Simulation summary

Calculations on Y6AuTe3Se2 (space group C2/m) with r²SCAN+rVV10 yield a formation energy from the elements of -1.66 eV/atom.